TaHf (Pm-3m) ((001) biaxial strain, ε = -1.5%) was studied in r2SCAN-L, where its density of states within about 0.2 eV of the Fermi level equals 1.870 states/eV per atom, its mean Fermi velocity equals 4.128 10⁵ m/s and its mean in-plane stress, positive in tension equals -0.118 GPa.
In2Te2ClBr (Cm) was studied in vdW-DF-cx, where its hole mass (harmonic mean over directions) equals 0.818 m_e.
Ti5Ta3 (R32) was studied in MACE-MPA-0 (machine-learned potential), where its lowest optical phonon at the zone centre (negative if imaginary) equals 60.81 cm⁻¹.
TiCrP (P-62m) (+2.4% biaxial strain in the (0001) plane, other dimensions held) was studied in PBEsol, where its theoretical band gap equals 0.00 eV.
Within PBEsol, InK2Br4Cl (I4mm) is found to have a theoretical smallest direct gap of 2.639 eV.
cubic Laves phase W2Hf was studied in HSE06, where its density of states within about 0.2 eV of the Fermi level equals 0.299 states/eV per atom.
In5RhHf (P4/mmm) was studied in HSE06, where its theoretical band gap equals 0.00 eV.
Within LDA, ZrHf3S5Te3 (P3m1) is found to have a density of states within about 0.4 eV of the Fermi level of 0.289 states/eV per atom.
Within PET-OMat-S (machine-learned potential), PbCsBr3 (Cmcm) (uniaxial strain ε = -1% along [100]) is found to have an energy relative to the unstrained cell of 0.272 meV/atom and a uniaxial stress, positive in tension of -0.211 GPa.
PdPtGeSi (Pm) (uniaxial strain ε = +1% along [001]) was studied in SevenNet-l3i5 (machine-learned potential), where its energy relative to the unstrained cell equals 0.348 meV/atom and its uniaxial stress, positive in tension equals 0.679 GPa.
When ZrO2 (monoclinic, P21/c) is measured, the formation enthalpy is -1094.8 kJ/mol, or -3.7824 eV/atom (298 K). anatase-type ZrO2 was studied in PBEsol, where its formation energy equals -3.52 eV per atom.
C6H6Cl6FeO9Ru2 (P-1) (under 1.5 GPa) was studied in r2SCAN, where its largest spin moment on one atom equals 3.489 μB.